RuPdGeSi (Pmn21) | BLYP (remark: doubtful: it includes the strain energy of another functional's geometry) | energy of formation: -0.21 eV per atom
SrRhCoSi2 (#119) | DFT-LDA (remark: doubtful: it includes the strain energy of another functional's geometry) | energy of formation: -0.76 eV per atom
Zn2Sn2P3As (#5) | DFT (r2SCAN) | energy of formation: -0.27 eV per atom
CsHg2GaSe4 (I222) | DFT (PBEsol) | energy of formation: -0.57 eV per atom
Sc4CSe2S (Cmmm) | DFT (r2SCAN) | energy of formation: -1.67 eV per atom
Fe2Ir (#12) | hybrid DFT (HSE06) (remark: doubtful: it includes the strain energy of another functional's geometry) | energy of formation: -0.20 eV per atom
CuGaGe3 (#152) | DFT (r2SCAN) | energy of formation: 0.24 eV per atom
Rh4As4Te3Se (R3) | DFT (PBEsol) | energy of formation: -0.54 eV per atom
V3PtN (#12) | DFT (r2SCAN) | energy of formation: -0.84 eV per atom
211 MAX phase Ta2AlC | PET-OMat-S (machine-learned potential) | energy of formation: -0.56 eV per atom
HfSc3Zn2Al6 (#160) | DFT (r2SCAN) | energy of formation: -0.50 eV per atom
MnCu2Ga (#225) | DFT (r2SCAN) (remark: doubtful: it includes the strain energy of another functional's geometry) | energy of formation: -0.14 eV per atom
W4Mo3C7 (P-6m2) | DFT (r2SCAN) | energy of formation: -0.23 eV per atom
MgCuAs (#186) | DFT (r2SCAN) | energy of formation: -0.40 eV per atom
K2S2O5 (#11) | r2SCAN+rVV10 | energy of formation: -1.76 eV per atom [expt.: formation enthalpy = -362.6 kcal/mol (298 K)]
Cs3ReO4 (#44) | DFT (r2SCAN) (remark: doubtful: it includes the strain energy of another functional's geometry) | energy of formation: -1.77 eV per atom
Ga13N2 (R-3m) | PET-OMat-S (machine-learned potential) | energy of formation: 0.06 eV per atom
Ta3Se4 (#176) | BLYP (remark: doubtful: it includes the strain energy of another functional's geometry) | energy of formation: -0.61 eV per atom
HfTi7Al2N6 (#156) | DFT (PBEsol) | energy of formation: -1.60 eV per atom
AgSbSe (#62) | DFT (r2SCAN) | energy of formation: -0.13 eV per atom
Mg4La2PtCu (Amm2) | r2SCAN+SOC | energy of formation: -0.46 eV per atom
ScAgZrS4 (#74) | WC (remark: doubtful: it includes the strain energy of another functional's geometry) | energy of formation: -1.44 eV per atom
CuSiP2 (I-42d) | DFT (r2SCAN) | energy of formation: -0.18 eV per atom
W2Pt6CuAg3 (#107) | DFT (PBEsol) | energy of formation: -0.14 eV per atom